Calculated properties

crystal; space group; method; theoretical band gap [eV]
BaMg3(CO3)4; R32; HSE06; 6.81
CaEuH₂Cl₂; No. 99; HSE06; 2.54
La4O4SeS2; Amm2; HSE06; 3.17
Rb₂HgNpBr₆; No. 148; r²SCAN+rVV10; 1.09